When KAgBi2Te4 (space group R-3m) is calculated with DFT-HSE06, the calculated lowest direct bandgap is 1.42 eV.
We ran r2SCAN+rVV10 on ordered SbTe$_{1.5}$Se$_{0.5}$ (space group P-1, No. 2) and found that its ρ is 6.17 g/cm3, its E$_{hull}$ (compound itself excluded from the hull) is 44 meV/atom, its cohesive energy is 2.75 eV atom⁻¹ and its N(E$_F$) is 0.31 per eV per atom.
We ran DFT-HSE06 on NaTiF$_4$ (space group P2$_1$/c, No. 14) and found that its calculated band gap is 3.53 eV.
When HfNbGaC (space group P3m1) is calculated with DFT-r2SCAN, the V/N is 15.2 Å3/atom.
We ran r2SCAN+U on BaPbCo$_2$O$_6$ (space group P312, No. 149) and found that its ρ is 6.29 g/cm3.
When Be$_3$B$_{14}$ (space group R3m, No. 160) is calculated with r2SCANh, the ΔH$_f$ is 0.01 eV atom⁻¹.
We ran DFT-r2SCAN on Ti$_4$VOs$_2$Cu (space group P4/mmm, No. 123) (nonmagnetic calculation) and found that its ρ is 9.79 g/cm3, its cohesive energy is 5.87 eV atom⁻¹ and its N(E$_F$) is 0.877 per eV per atom.
We ran DFT-r2SCAN on RaBaReO$_4$ (space group P4/nmm, No. 129) and found that its ρ is 9.07 g/cm3, its E$_{hull}$ (compound itself excluded from the hull) is 36 meV/atom and its cohesive energy is 5.62 eV atom⁻¹.
We ran DFT-r2SCAN on LuCu$_5$S$_4$ (space group C2/m, No. 12) and found that its calculated lowest direct bandgap is 1.27 eV.
When Ga$_3$CrTe$_5$ (space group P3m1, No. 156) is calculated with r2SCAN+rVV10 (remark: the magnetic order is undecided), the largest atomic magnetic moment is 3.19 Bohr magnetons, the net magnetization is 0.13 T and the energy of the lowest non-ferromagnetic order relative to the ferromagnetic state is 0.0 meV per magnetic atom.
When Mn$_2$(CO$_3$)(SO$_3$) (space group R3, No. 146) is calculated with r2SCAN+U, the ρ is 3.73 g/cm3.
We ran DFT-r2SCAN on Cs$_4$TcAg$_3$P$_4$ (space group P-43m, No. 215) and found that its V/N is 28.4 Å3/atom.
When Pb2MnWO6 (space group Fm-3m) is calculated with r2SCAN+U, the net magnetization is 0.00 μ_B/atom.
When C$_3$NI (space group P2$_1$/m, No. 11) is calculated with r2SCAN+D4, the V/N is 21.3 Å3/atom.
We ran r2SCAN+rVV10 on TlC$_8$F (space group P3, No. 143) and found that its bulk modulus is 108 GPa.
We ran DFT-PBE on NaBaNbO$_4$ (space group P-3m1, No. 164) and found that its ρ is 4.26 g/cm3, its E$_{hull}$ (compound itself excluded from the hull) is 101 meV/atom and its cohesive energy is 5.76 eV atom⁻¹.
We ran r2SCAN with spin-orbit coupling on SrAu$_2$S$_2$ (space group I4$_1$/amd, No. 141) and found that its r2SCAN spin splitting at the valence band maximum is 0.000 meV, its Rashba parameter at the VBM (r2SCAN) is 0.00 eV Å, its r2SCAN spin splitting at the conduction band minimum is 0.000 meV, its r2SCAN Rashba coefficient α$_R$ at the CBM is 0.00 eV Å and its valley splitting at the valence band maximum (r2SCAN) is 0.000 meV.
When MnFeBr$_4$ (space group P2$_1$2$_1$2, No. 18) (element: Fe) is calculated with r2SCAN+U+V (U and V by linear response), the band gap calculated with r²SCAN+U+V is 3.82 eV.
We ran DFT-r2SCAN on Tm3AuN (space group Pm-3m) and found that its ρ is 11.95 g/cm3, its E$_{hull}$ (compound itself excluded from the hull) is 107 meV/atom and its N(E$_F$) is 0.85 per eV per atom.
When LiCuGe (space group I4mm, No. 107) is calculated with DFT-r2SCAN, the V/N is 13.4 Å3/atom.
When SrMnCl5 (space group Pmmm) is calculated with r2SCAN+U, the ΔH$_f$ is -1.80 eV atom⁻¹.
We ran r2SCAN+rVV10 on Li5GeN3 (space group Pmmn) and found that its net magnetization is 0.00 μ_B/atom.
When KNi$_2$(PO$_4$)$_2$ (space group R-3, No. 148) is calculated with DFT-r2SCAN (remark: the magnetic order is undecided), the largest atomic magnetic moment is 1.40 Bohr magnetons, the net magnetization is 0.21 T, the magnitude of the spin polarisation P at the Fermi energy is 76 % and the energy of the lowest non-ferromagnetic order relative to the ferromagnetic state is 0.0 meV per magnetic atom.
When ThNbSCl$_7$ (space group P-1, No. 2) is calculated with DFT-HSE06, the calculated band gap is 2.71 eV.